DFT results

gas-phase dissociative ionization e⁻ + Ti(NCO)(OMe)3 → Ti(NCO)(OMe)2 + OCH3⁺ (rearranged) + 2 e⁻ by r2SCAN-D4//ωB97X-D3(BJ) (remark: not checked against measurements) → thermochemical threshold energy at 0 K 11.56 eV
a-HfO2 (6.7 OH/nm²), diethyl sulfide adsorbed, cell footprint 1.19 nm² by transition-state theory on optB88-vdW//r2SCAN+rVV10 (remark: not checked against measurements; one patch of a glass that a learned potential made) → Arrhenius activation energy of molecular desorption (250 °C) 1.16 eV, log10 of the rate constant of molecular desorption in s⁻¹ (150 °C) 3.1, log10 of the rate constant of molecular desorption in s⁻¹ (250 °C) 5.7, log10 of the rate constant of molecular desorption in s⁻¹ (350 °C) 7.5, log10 of the rate constant of molecular desorption in s⁻¹ (450 °C) 8.8
2H-WSe2, manganese at the tungsten position (MnW) by r2SCAN+rVV10 → unpaired electrons (charge 0) 1, unpaired electrons (charge -1) 2, unpaired electrons (charge -2) 3, local moment on the Mn atom (charge 0, in its PAW sphere) 2.44 μB, local moment on the Mn atom (charge -1, in its PAW sphere) 2.52 μB, local moment on the Mn atom (charge -2, in its PAW sphere) 3.24 μB
the aqueous oxidation of the Si-H bond of Si(SiH3)F2-H (a cluster model of silicon) by HO2⁻, 3 further explicit waters, etchant at 1 mol/L, multistep oxidation by ωB97M-V/SMD//B3LYP-D4 (remark: this method missed its lab check; probably too high, as this functional overestimates saddles with a long O-O bond) → gas-phase electronic part of the Gibbs energy barrier at 25 °C 83.2 kJ/mol, continuum solvation part of the Gibbs energy barrier at 25 °C 0.1 kJ/mol, zero-point part of the Gibbs energy barrier at 25 °C -9.1 kJ/mol, thermal enthalpy part of the Gibbs energy barrier at 25 °C 0.2 kJ/mol, entropic (-TΔS) part of the Gibbs energy barrier at 25 °C -0.5 kJ/mol
Cl-covered Si(110) surface, band of the Si-Cl stretch of Cl bonded to Si (one mode per cell) at the reacting site before the step H(g) + Cl* → HCl(g) (at a surface Si atom), cell covering 1.3 square nanometres by r2SCAN+rVV10 → harmonic wavenumber 555 cm-1
cubic Cu (Fm-3m, No. 225), cleavage along a (111) plane doped with Cd at Cu sites, Cd coverage 4.52 atoms nm⁻² or 1 per 4 primitive 1×1 cells, no net cell charge, cleavage through a 2.06 Å interlayer gap by r2SCAN → traction (at a rigid opening of 0.25 Å) 15.9 GPa, traction (at a rigid opening of 0.45 Å) 18.9 GPa, traction (at a rigid opening of 0.65 Å) 18.0 GPa, traction (at a rigid opening of 0.9 Å) 15.2 GPa, traction (at a rigid opening of 1.4 Å) 9.07 GPa, traction (at a rigid opening of 2.2 Å) 3.32 GPa
Mo(110) whose terrace holds 3.6 I atoms per nm², etch step *MoI3 + *I → MoI4(g) (the Mo is an adatom, and takes I from the terrace), simulation cell with a 1.12 nm² cross-section parallel to the surface by RPBE//r2SCAN+rVV10 (remark: not checked against measurements; the open-shell product is less sure) → overall barrier (largest rise from any state to a later one, desorption included) 3.87 eV
amorphous form of Ga2O3, Ga atom (bonded to 4 O; 3.27 Å from the defect) at interstitial H (charge -1; as a hydroxyl; nearest metals Ga at 2.3 Å, Ga at 2.5 Å, Ga at 2.6 Å, Ga at 2.9 Å and Ga at 3.2 Å) by LAK on r2SCAN geometries (remark: such values missed their lab check; a learned potential made the glass; metals trap two of the electrons, and in HSE06 such forms are almost never as stable as charge +1; includes a lasting rearrangement of the glass) → quadrupole coupling C_Q of ⁷¹Ga 22.0 MHz
ZrO2 (polar orthorhombic, Pca2_1) co-doped with La on 3.12% and Ga on 3.12% of cation sites, with charge-compensating vacancies on 1.56% of the O sublattice, fully relaxed, single Zr30LaGaO63 SQS by r2SCAN+rVV10 → effective coordination number of La 6.4, mean bond length of La 2.414 Å, effective coordination number of Zr 6.7, mean bond length of Zr 2.143 Å, effective coordination number of Ga 4.8, mean bond length of Ga 1.968 Å
reaction Ru(cymene)* + O* → Ru(cyclo[C(CH(CH2)(CH3))CHCHC(CH3)CHCH])* + OH* on Ru(10-15), cymene: p-cymene by rev-vdW-DF2 → C-H distance in the transition state (breaking bond) 1.44 Å, H-O distance in the transition state (forming bond) 1.23 Å, magnitude of the transition state's imaginary frequency (rigid slab) 1350 cm-1, net Bader charge on the adsorbate in the transition state -0.96 e, zero-point correction to the forward barrier -0.13 eV
amorphous form of InGaZnO4, O atom (bonded to 1 In and 2 Ga; to 1 In and 3 Ga without the defect; 2.06 Å from the defect) at an O vacancy holding two H (charge 0; as two H on metals; the missing O was bonded to 2 Ga and 1 Zn; nearest metals Ga at 1.9 Å, Zn at 2.1 Å, Ga at 2.5 Å, Ga at 3.1 Å and Zn at 3.4 Å) by HSE06 on r2SCAN geometries (remark: such values missed their lab check; a learned potential made the glass; the sign means little, as η is near 1) → quadrupole coupling C_Q of ¹⁷O 3.86 MHz
pristine RuAl (110) facet, Mg atom (in C5H5Mg; bonded to 5 C, and to 2 Ru and Al of the surface) of reacted MgCp2 (split into C5H5Mg (on Al and Ru) and C5H5 (on Ru)), adsorbed at a surface density of 1.00 × 10¹⁴ per cm² by r2SCAN ΔSCF on r2SCAN+rVV10 geometries (remark: its lab check passed, but had no case like this; its calibration, in a metal, may not carry over; other products may be lower) → core-level Mg 2p3/2 binding energy (from the Fermi level, calibrated to one measured line) 49.57 eV
gaseous MoO2(NMe2)⁻, singlet, anion of: (dimethylamido)dioxomolybdenum by r2SCAN-D4//ωB97X-D3(BJ) → electronic energy of the triplet relative to the singlet 0.26 eV
gas-phase dissociative electron attachment e⁻ + ZrCl3(OiPr) → ZrCl2(OiPr) + Cl⁻ by B2GP-PLYP-D3(BJ)//ωB97X-D3(BJ) (remark: not checked against measurements) → thermochemical threshold energy at 0 K 1.55 eV
cubic ordered In0.75Al0.25As (P-43m, No. 215), iron at the aluminum position (FeAl), atomically ordered alloy, growth limit most favourable to defect formation, iron and aluminum chemical potentials of -0.02 and -0.97 eV, respectively, measured from the elements by r2SCAN+rVV10 with HSE06 band edges (remark: the defect may not keep this charge in a larger cell; not checked against measurements) → formation energy with Fermi level at valence band top (charge +2) 1.71 eV
a-Al2O3 (7.2 OH/nm²), reaction O-H* + MoCl5 → O-MoCl4* + HCl at a full inhibitor layer of ethanol (bound by EtOH + OH* → C2H5O* + H2O; 5.4 per nm²), less one molecule per cell,, in-plane cell area 1.11 nm², pressure of the gas 10 Pa by transition-state theory on rev-vdW-DF2//r2SCAN+rVV10 (remark: not checked against measurements; from a constrained structure, not a true saddle; one patch of a glass that a learned potential made; the slab has a lower form; with estimated vibrations) → log10 of the rate constant of the reaction from the adsorbed state in s⁻¹ (400 °C) -0.2
third transition state in the aqueous cleavage of the B-O bond of B(OH)2-OSi(OH)3 (a cluster model of borosilicate glass) by water (helped by ethylenediamine), 3 further explicit waters, etchant at 1 mol/L, associative path; at this point: B-O breaks by B3LYP-D4/C-PCM → B-O distance (bond to the leaving group) 2.132 Å, magnitude of the imaginary frequency 175 cm-1
cubic Ta (Im-3m, No. 229), substrate-free layer, 0.7 nm thick, parallel to the (110) plane, slab of 3 atomic layers, ordered N adlayer (6.5 atoms/nm²) on the top surface by RPBE on rescaled r2SCAN geometries → density of states at the Fermi level (per atom of the conductor) 1.26 states/(eV atom)
short-circuited W(110)/Pca2_1-Hf0.5Zr0.5O2(001)/W(110) heterostructure, 8 cation planes thick, ordered alloy, bcc W strained to fit the film, abrupt single-domain model, polarization counted from cubic fluorite, with 1/2 N added for each outermost cation at its top interface, polarized away from the top interface, planes counted from the interface that the polarization points away from by r2SCAN+rVV10 (remark: not checked against measurements) → out-of-plane polar cation-anion offset in cation plane 2 0.28 Å, out-of-plane polar cation-anion offset in cation plane 3 0.30 Å, out-of-plane polar cation-anion offset in cation plane 4 0.30 Å, out-of-plane polar cation-anion offset in cation plane 5 0.31 Å, out-of-plane polar cation-anion offset in cation plane 6 0.31 Å, out-of-plane polar cation-anion offset in cation plane 7 0.31 Å
tetragonal HfSiO4 (I41/amd, No. 141), interstitial nitrogen diffusion, path: the lowest for long-range travel along one line, charge -3 by r2SCAN (remark: a rival form or path lies close; not checked against measurements) → migration barrier at a hydrostatic volume change of -1.5% 1.560 eV, migration barrier at a hydrostatic volume change of +1.5% 1.772 eV, migration barrier at -2% biaxial strain in the (001) plane 1.345 eV, migration barrier at +2% biaxial strain in the (001) plane 1.919 eV, migration barrier at -1% strain under uniaxial stress along [100] in the most favourable orientation 1.595 eV, migration barrier at +1% strain under uniaxial stress along [100] in the most favourable orientation 1.733 eV
aqueous cleavage of the In-O bond of In(OH)2(H2O)-OGa(OH)2(H2O) (a cluster model of an oxide of In, Ga, Zn or Sn, such as IGZO or ITO) by HF with H3O⁺, 3 more waters included explicitly, 1 mol dm⁻³ etchant with its components already associated, metal first takes up the new ligand by ωB97M-V/SMD//B3LYP-D4 (remark: this method missed its lab check; includes the metal's uptake of water; the metal may hold too few waters; forms with a further bridge, which can be much lower, were left out) → electronic energy of the reactant complex relative to the separated reactants -202.9 kJ/mol, electronic energy of the first transition state relative to the separated reactants (In-F forms) -176.2 kJ/mol, electronic energy of the intermediate relative to the separated reactants (with the bond whole and a new group other than water on the metal) -219.3 kJ/mol, electronic energy of the second transition state relative to the separated reactants (In-O breaks) -164.2 kJ/mol, electronic energy of the product complex relative to the separated reactants -198.6 kJ/mol
gas-phase reaction Si(CH3)3(OCH3) + cyclo[NHSiH2NHSiH2] → Si(CH3)3(NHSiH2NHSiH2OCH3), second reactant: a molecular model of a silazane ring of two Si; surface modeled: silicon nitride by PW6B95-D3(BJ)//ωB97X-D3(BJ) (remark: not checked against measurements; a structure keeps a stray imaginary mode) → reaction enthalpy at 298 K -99.1 kJ/mol
PF2 on Al/Ir-terminated IrAl(110) by r2SCAN+rVV10//rev-vdW-DF2 (remark: the same calculation in rev-vdW-DF2 missed its lab check) → formation energy (against HF(g), PH3(g) and H2(g)) -3.25 eV
Te-substituted anatase TiO2 (4 Te on Ti sites per 8 formula units), single quasirandom configuration, fully relaxed at zero pressure by PBEsol (remark: the same calculation in r2SCAN+rVV10 missed its lab check; functionals give different forms of the rutile cell; the anatase cell is partly reconstructed; functionals give different forms of the anatase cell; these methods wrongly put other TiO2 phases below rutile) → energy relative to the rutile phase -48.2 meV per formula unit
gas-phase reaction SiH2Me2 + HF → SiH2MeF + CH4 by PBE0-D3(BJ) (remark: not checked against measurements; the barrier from the reactants' complex may be much higher) → activation enthalpy at 298 K (one step, from separated reactants) 134.3 kJ/mol, activation entropy at 298 K and 1 bar (one step, from separated reactants) -134 J/(mol K)
thermal ALD of NiSi2 on Si-terminated NiSi2(111) from Ni(tmeda)Cl2, then SiCl4, then H2, doses: 10 Pa for 2 s then 100 Pa for 10 s then 100 Pa for 10 s, with 5 s purges, tmeda: tetramethylethylenediamine by a mean-field microkinetic model on optB88-vdW//rev-vdW-DF2 (worse than guessing on published processes) (remark: this model missed its lab check; growth from the precursor alone may be false; the model has no sink for the precursor's carbon, so any that stays limits growth; some by-products' volatility is assumed; saturation is unsure, as dense layers rebuild the surface; no growth of NiSi2; that may be false, as this functional puts deposition too far uphill; not yet steady) → net Ni growth per cycle (200 °C) 0.00 atoms/nm², net Si growth per cycle (200 °C) -0.0060 atoms/nm²
wurtzite AlN (P63mc), B on Al's site next to a vacancy of Al, charge -2, spin 1/2, about C1 symmetry, nucleus: Al with 4 N at 1.87 to 1.92 Å, 4.29 Å from the atom with the most spin by r2SCAN on HSE06 geometries (remark: the isotropic part lacks core polarization) → isotropic ²⁷Al hyperfine coupling a 16.4 MHz, axial ²⁷Al hyperfine coupling b (A∥ = a + 2b) 2.70 MHz
gaseous Hf(NEtMe)3, name: tris(ethylmethylamido)hafnium by ωB97M-V//ωB97X-D3(BJ) (remark: not checked against measurements; more diffuse functions might bind the anion more) → adiabatic electron affinity 0.07 eV, anion vertical detachment energy 0.17 eV
the gas-phase dissociation TiF4(NCMe) → TiF4 + MeCN, NCMe: acetonitrile by PBE0-D3(BJ)//ωB97X-D3(BJ) (remark: not checked against measurements) → bond dissociation energy at 0 K 0.50 eV
two-atom system of uncharged P and Ag in free space, lowest electronic state located, positive if the negative end points away from Ag by scalar-relativistic r2SCAN → dipole moment (0.6 Å apart) 1.03 D, dipole moment (0.7 Å apart) 2.34 D, dipole moment (0.8 Å apart) 0.87 D, dipole moment (0.9 Å apart) 0.76 D, dipole moment (1 Å apart) 0.90 D, dipole moment (1.1 Å apart) -0.29 D
3-atom Cu cluster on bare hexagonal La2O3(0001), energetically preferred 3D or upright adsorption geometry by r2SCAN+rVV10 → shortest Cu-Cu distance within the cluster 2.24 Å, shortest distance to a surface O atom 1.90 Å, net Bader charge on the cluster -0.05 e, net Hirshfeld spin moment on the cluster 0.7 μB, adhesion energy against the free cluster frozen in this shape (positive if bound) 2.86 eV
a shorted capacitor of wurtzite Al0.67Sc0.33N (0001) between Al(111) electrodes, 8 cation planes thick, ordered alloy with zigzag chains of the rarer cation, fcc Al strained to fit the film, abrupt single-domain model, with 1/3 N added for each outermost cation at its top interface, polarized toward the top interface, at the interface that the polarization points toward by r2SCAN+rVV10 (remark: not checked against measurements; an electrode reconstructed) → areal density of contacts from the film's N to the electrode's Al 10.9 per nm², shortest length of contacts from the film's N to the electrode's Al 1.88 Å, mean length of contacts from the film's N to the electrode's Al 1.89 Å, areal density of contacts from the film's Sc to the electrode's Al 3.6 per nm², shortest length of contacts from the film's Sc to the electrode's Al 2.98 Å, mean length of contacts from the film's Sc to the electrode's Al 2.98 Å